First-principles data

Hf₂TiWN₄ (P2/m) | DFT-PBE | average of the 6 shortest interatomic distances from the W site: 2.217 Å
ZrWSe₄ (P2/m) | PBE+D3(BJ) | average of the 6 shortest interatomic distances from the W site: 2.574 Å
WPtSe4 (P2/m) | r2SCAN+rVV10 | average of the 6 shortest interatomic distances from the W site: 2.538 Å
Ta₂WCN₂ (Pm) | DFT-PBE | average of the 6 shortest interatomic distances from the W site: 2.151 Å